Calculated properties

amorphous ternary oxide containing gallium and zinc in a mole ratio of 1 to 5, O atom (of a hydroxyl; neighbours Zn at 2.01 Å (which has 4 O), Zn at 2.03 Å (4 O), Zn at 2.07 Å (4 O); H at 0.968 Å; 0.97 Å from the defect) at interstitial H (charge +1; as a hydroxyl; nearest metals Zn at 2.3 Å, Zn at 2.5 Å, Zn at 2.5 Å, Zn at 2.6 Å and Zn at 2.7 Å) / r²SCAN with a full core hole (remark: such values missed their lab check; a learned potential made the glass) / O K-edge XAS onset shift vs. the same atom in the defect-free structure: 1.46 eV / change in oxygen K-edge X-ray absorption centroid energy from that of the same atom without the defect: 1.01 eV
diamond (carbon), B substitutional neighboring a Sn substitutional, charge 0, C3v symmetry / HSE06 at r²SCAN's lattice / mean B–C distance (defect B to 3 C neighbours): 1.533 angstrom
Al (aluminum) [Fm-3m, No. 225], interstitial B paired with interstitial O, 108-site supercell, 4.42 Å apart, sharing no host neighbours, B beside 6 Al, O beside 4 Al / RPBE on rescaled r²SCAN geometries (remark: not checked against measurements) / binding energy E$_{b}$ (positive values indicate an attractive interaction): -0.017 eV
single adsorbed aluminum atom on (110)-oriented copper strained 3% in biaxial tension / r²SCAN+rVV10 (remark: this method missed its lab check on metal adatoms; the adatom is metastable, as it's lower once it enters or rearranges the surface) / adsorption energy referenced to the isolated gas-phase atom (negative if bound): -4.108 eV
rhombohedral BaTiO3 [R3m], Rh on Ti's site / DD-RSH-CAM (remark: less sure for a partly filled d or f shell; a charge may not be stable) / donor level (1+/0) above E$_{v}$: 1.56 eV / donor level (1+/0) below E$_{c}$: 3.64 eV / acceptor level (0/1-) above E$_{v}$: 1.78 eV / acceptor level (0/1-) below E$_{c}$: 3.41 eV
the gas-phase oxidative addition Ru(chd)(CO)2 + HF → RuH(chd)F(CO)2, chd: 1,3-cyclohexadiene / PW6B95-D3(BJ)//ωB97X-D3(BJ) (remark: the same calculation in ωB97M-V missed its lab check on transition metals' reaction enthalpies) / Δ$_{r}$H(298 K): -20.8 kJ mol⁻¹
metal-insulator-metal stack of monoclinic (010) HfO$_{2}$ with (001) TiN electrodes and an additional oxygen dose of 7.5 × 10¹⁴ atoms/cm², added N atom (bonded to 1 N at 1.40 Å and 3 Ti at 2.04 to 2.16 Å; in the electrode's outer plane) at interstitial N (in the electrode's outer plane) in a stack / r2SCAN (remark: one small model of the interface; includes a wider rearrangement of the stack) / topological (Bader) charge of N in the ground state: -0.97 e
the gas-phase dissociative electron attachment e⁻ + LaCl2(OSiMe3) → LaCl2⁻ + OSiMe3 / PBE0-D3(BJ)//ωB97X-D3(BJ) (remark: not checked against measurements) / thermochemical threshold E$_{th}$(0 K): 4.44 eV
RuCl4 adsorbed on Ru(0001) precovered with 11.8 Si per nm², 1.02 nm² cell / r²SCAN+rVV10//rev-vdW-DF2 (remark: the same calculation in rev-vdW-DF2 missed its lab check on clean surfaces; it may split as it lands; the layer has a lower arrangement that the search missed; may be bound too weakly, as this method favours another spin) / surface binding energy of the adsorbate, E$_{b}$ (negative if bound): -6.16 eV / coverage-induced change in adsorption energy from the clean surface (positive if weaker): 0.58 eV
RuO$_{2}$ (ruthenium dioxide) [P4$_{2}$/mnm, No. 136], cleavage along the (101) plane, rutile-type structure, cut between atomic planes 0.99 Å apart, with O outermost on both sides / r2SCAN (remark: alternating moments, which are left out, would lower it) / rigid decohesion energy at an opening of 1.05 Å: 2.939 J m⁻² / rigid decohesion energy at an opening of 1.4 Å: 3.366 J m⁻² / rigid decohesion energy at an opening of 1.9 Å: 3.656 J m⁻² / rigid decohesion energy at an opening of 2.6 Å: 3.806 J m⁻² / rigid decohesion energy at an opening of 3.6 Å: 3.861 J m⁻² / rigid separation energy in the large-separation limit: 3.868 J m⁻²
HfZrO4 [P-1], interstitial K, an ordered alloy / r²SCAN with HSE06 band edges (remark: a lower state may be missing) / maximum stable charge state: 1 e / lowest stable defect charge state: 0.00 e
amorphous In-Ga-Zn oxide (In:Ga:Zn = 1:3:6), O atom (neighbours Ga at 1.94 Å (which has 5 O), Zn at 2.04 Å (4 O), Zn at 2.19 Å (4 O), Zn at 2.22 Å (5 O)), defect-free, quenched sample 5, 1 eV broadening, energy scale calibrated to ZnO's measured peak / LAK with a full core hole on r²SCAN geometries (remark: not checked against measurements; a learned potential made the glass) / oxygen K-edge photoabsorption cross section at peak 1 of 3: 1.21 Mb / σ$_{abs}$ at O K-edge peak 2 of 3: 0.76 Mb / absolute height of the 3rd of 3 oxygen K-edge absorption peaks: 0.47 Mb
gas-phase oxygen atom transfer reaction IrCl(CO)$_{3}$ + N$_{2}$O → IrOCl(CO)$_{3}$ + N$_{2}$ / transition-state theory with Eckart tunneling on ωB97M-V//ωB97X-D3(BJ) (remark: this method missed its lab check on rates; part of the path wasn't followed, so the barrier may be higher; a far lower saddle may exist) / log10 of the high-pressure-limit rate constant (cm³ molecule⁻¹ s⁻¹) at 100 °C: -39.9 / log10 of the high-pressure-limit rate constant (cm³ molecule⁻¹ s⁻¹) at 200 °C: -34.1 / log10 of the high-pressure-limit rate constant (cm³ molecule⁻¹ s⁻¹) at 300 °C: -30.4 / log10 of the high-pressure-limit rate constant (cm³ molecule⁻¹ s⁻¹) at 400 °C: -27.7
gaseous Cu(acac)(NCMe), name: (acetonitrile)(acetylacetonato)copper / G0W0@ωB97X-D3(BJ)//ωB97X-D3(BJ) (remark: not checked against measurements) / binding energy of occupied level 7, counted from the highest, with levels of like energy grouped: 11.5 eV / binding energy of occupied level 8, counted from the highest, with levels of like energy grouped: 12.2 eV / binding energy of occupied level 9, counted from the highest, with levels of like energy grouped: 12.9 eV / binding energy of occupied level 10, counted from the highest, with levels of like energy grouped: 13.0 eV / binding energy of occupied level 11, counted from the highest, with levels of like energy grouped: 13.6 eV / binding energy of occupied level 12, counted from the highest, with levels of like energy grouped: 13.6 eV
(0001)-oriented β-Si$_{3}$N$_{4}$ with 6.0 NH$_{2}$ and 6.0 NH surface species per nm², band of the Mo-N stretch of N bonded to Mo and Si (mixed with the Si-N stretch of N bonded to Mo and Si; twist of NH2 bonded to two Si; one mode per cell) at the reacting site before the step N-MoCl4* + NH3 → N-MoCl3(NH2)* + HCl (earlier: MoCl5 binds at N-H and loses Cl as HCl; one surface proton had also moved), 1.5 nm² cell / PBEsol / mean bond length ⟨r⟩ of the stretching bonds: 1.731 angstrom
Mo3Si [Pm-3n], Co migration by the interstitial mechanism / r2SCAN / Bader charge of Co in the lowest-energy configuration: -0.84 e / magnetic moment of Co in the lowest-energy state: 0 Bohr magnetons / ground-state relaxation volume: 16.2 Å3 / shortest Co-Mo distance in the lowest-energy state: 2.17 angstrom / shortest Co-Si distance in the lowest-energy state: 2.24 angstrom
amorphous ternary oxide containing indium and gallium in a mole ratio of 1 to 1, In atom (bonded to 5 O at 2.06 to 2.18 Å), defect-free, quenched sample 6 / r²SCAN with semicore states (remark: such values missed their lab check, which had only other elements; a learned potential made the glass) / ¹¹⁵In C_Q: 459 MHz
AbBcA BaCcB-stacked bilayer In$_{2}$Te$_{3}$ (α-In$_{2}$Se$_{3}$ structure) with the tetrahedral sides facing outward, sites lettered from the bottom, anions in capitals / r²SCAN+rVV10 (remark: not checked against measurements; a layer's own planes slip at some shifts, so it may keep its form only by symmetry) / d$_{int}$ (distance between the layers' facing atomic planes): 3.238 angstrom / potential step (top vacuum minus bottom vacuum): 50.5 mV / rigid-layer shear (C) mode frequency: 11.2 cm-1 / layer-breathing mode (LBM) frequency for rigid layers: 17.9 cm-1 / average electrostatic potential at the top-layer atoms relative to the bottom-layer atoms: 50.0 mV / net number of electrons transferred per unit area from the lower layer to the upper layer: -1.26 ×10¹² cm⁻²
cubic BAs [F-43m], Zn on B's site, in its lowest form at each charge / r2SCAN (remark: not checked against measurements) / defect relaxation volume in charge state -1 at E$_{F}$ = E$_{VBM}$: 14.2 Å3 / relaxation volume (charge state -1, electron reservoir at the CBM): 15.3 Å3 / biaxial strain coefficient of the formation energy ((001) plane, tensile strain positive) in charge state -1, Fermi energy at the valence-band maximum: -192 meV/% / ∂E$_{form}$/∂ε for [110] uniaxial loading with free lateral relaxation, tensile strain positive, charge -1, Fermi energy at the VBM: -94 meV/%
ScAl$_{7}$N$_{8}$ [Cm, No. 8], K-on-Sc substitution, an ordered alloy / HSE06 / zero-phonon line for electron capture in charge state -1: 2.91 eV / relaxation energy for electron capture in charge state -1: 0.89 eV / average phonon energy for electron capture in charge state -1: 72 meV / lower bound on the HR factor for electron capture at charge -1: 12.4 / classical electron capture barrier ΔE$_{b}$ (initial charge -1): 1.15 eV / luminescence peak if a centre of charge -1 captures an electron radiatively: 2.03 eV
amorphous In-Ga oxide (In:Ga = 2:1), Ga atom (neighbours O at 1.83, 1.86, 1.87 and 1.89 Å; nearest metal Ga at 3.07 Å; 1.77 Å from the defect) at an O vacancy (charge +2; the missing O was bonded to 3 In and 1 Ga; nearest metals Ga at 1.8 Å, In at 2.1 Å, In at 2.1 Å, In at 2.6 Å and Ga at 3.8 Å) / HSE06 on r²SCAN geometries (remark: such values missed their lab check; a learned potential made the glass; includes a lasting rearrangement of the glass) / C_Q (e²qQ/h) of ⁷¹Ga: -18.3 MHz / EFG asymmetry parameter η: 0.79
isolated Mo adatom on 2 ML of pseudomorphic Pd on W(110) / r²SCAN+rVV10 (remark: the adatom is metastable, as it's lower once it enters or rearranges the surface; the added element's arrangement is assumed) / adatom–surface-atom exchange energy: -0.533 eV
diamond-cubic germanium [Fd-3m, No. 227], Ir substitutional, at the measured lattice, charge -1, atom: Ge with 1 Ir at 2.37 Å and 3 Ge at 2.43 Å, 2.4 Å from the defect / r2SCAN (remark: the ground state's spin is unsure) / QTAIM atomic charge of Ge in the ground state: 0.03 e / defect-induced change in the Bader charge on germanium: 0.03 e
hydroxylated α-Al$_{2}$O$_{3}$(0001) surface with 15.3 bridging OH groups per nm², surface O atom (bonded to H and 2 Al, and to Al of the adsorbate; 0.1 Å above the adsorbate-free surface's top heavy atom) beside the adsorbed product of the step O-H* + O-AlMe2* → (O)2AlMe* + CH4 (earlier: AlMe3 monomer binds at O-H and loses Me as CH4), coverage 0.73 per nm² / r²SCAN on r²SCAN+rVV10 geometries (remark: the product may have lower forms) / Q$_{Bader}$ of O (ground state): -1.51 e / Bader atomic charge q(O) in the core-hole final state, hole charge counted: -0.94 e
beta-Ga2O3 [C2/m], C on O's site next to interstitial H, on the O site with 3 Ga neighbours at a mean 1.91 Å, net spin 1 μB at charge +2 and 0 μB at charge +1, in a metastable form at charge +1 / HISS (remark: it has rearranged away from the named sites; one charge is never the lowest (negative U)) / configuration-coordinate difference ΔQ between the q = +2 and q = +1 equilibrium geometries: 3.57 amu^½ Å / maximum ionic displacement between the +2 and +1 charge states: 0.57 angstrom
reactant complex of the gas-phase ligand exchange Cu(dmap)2 + SiH2Cl2 → CuH(dmap) + SiHCl2OCH(CH2N(CH3)2)(CH3), doublet; dmap: 1-dimethylamino-2-propoxide / ωB97X-D3(BJ) / entropy difference ΔS vs. free reactants (298 K, 1 bar): -185.4 J/(mol K) / Cu–Cl distance for the extra bond between the two reactants: 2.66 angstrom / MBO of the extra Cu–Cl bond between the two reactants: 0.25 / net charge of the first reactant fragment from Hirshfeld population analysis: 0.33 e / α minus β electron population on the first reactant's atoms: 0.99
anatase (titanium dioxide), Ni-on-Ti substitution, charge +2, spin 1, about C2 symmetry, nucleus: Ni with 6 O at 1.84 to 1.86 Å, part of the defect, 1.84 Å from the atom with the most spin / r²SCAN on HSE06 geometries (remark: a lower, rearranged state exists) / N↑ − N↓ in the atom's Voronoi cell: 0.107 electrons
wurtzite ZnO [P63mc], Tc on Zn's site, net spin 3 μB at charge +2 and 4 μB at charge +1, in a metastable form at charge +2 / HSE06 + one-dimensional multiphonon theory (remark: such values missed their lab check badly, and real capture can be far faster) / σ$_{p}$ (direct multiphonon, 300 K, q = +1): 2.1e-20 cm² / σ$_{p}$ (direct multiphonon, 150 K, q = +1): 7.5e-22 cm² / σ$_{p}$ (direct multiphonon, 450 K, q = +1): 1.4e-19 cm² / hole capture coefficient C$_{p}$ at 300 K by direct multiphonon capture, initial charge state +1: 1.9e-13 cm³/s / thermal activation energy of σ$_{p}$ near 300 K, hole capture by the defect in charge state +1: 0.13 eV
hexagonal gallium nitride, Be-on-Ga substitution neighboring a Sc-on-Ga substitution, charge 0, Cs symmetry, local vibrational mode: the 5th highest of 5, in a phonon gap / r2SCAN (remark: its lab check passed, but had no case like this) / vibrational frequency in the harmonic approximation: 449 cm-1 / harmonic wavenumber after ¹⁴N → ¹⁵N isotope substitution at an N site 1.67 Å from the defect Be atom: 445 cm-1
diffusion of the pair of substitutional S and a vacancy on Al sites along the coincidence interface of Al3Sc(111) with Ti(0001), matched at 1:4 surface cells, rotated by 0°, Ti strained by -1.6% and -1.6% / PBEsol (remark: the same calculation in r2SCAN missed its lab check; an idealized interface) / migration barrier along [10-1]: 1.33 eV / migration barrier along [-12-1]: 1.33 eV / minimum migration barrier over directions, relative to the bulk value: -0.02 eV / migration barrier in the easiest direction minus the bulk's, plus the segregation energy: -0.86 eV
amorphous ternary oxide containing indium and zinc in a mole ratio of 1 to 1, In atom (bonded to 4 O; to 5 O without the defect; 1.94 Å from the defect) at an O vacancy (charge +2; the missing O was bonded to 1 In and 3 Zn; nearest metals In at 1.9 Å, Zn at 2.2 Å, Zn at 2.6 Å, Zn at 3.0 Å and Zn at 3.3 Å) / LAK on r²SCAN geometries (remark: such values missed their lab check, which had only other elements; a learned potential made the glass; includes a lasting rearrangement of the glass) / ¹¹⁵In C_Q: 330 MHz
monoclinic hafnium oxide, Hf vacancy neighboring an O vacancy, on the O site with 3 Hf neighbours at a mean 2.08 Å, net spin 1 μB at charge -1 and 0 μB at charge -2 / HISS (remark: one charge is never the lowest (negative U); such values missed their lab check) / full width at half maximum of the emission band at 0 K for electron capture at charge -1: 0.61 eV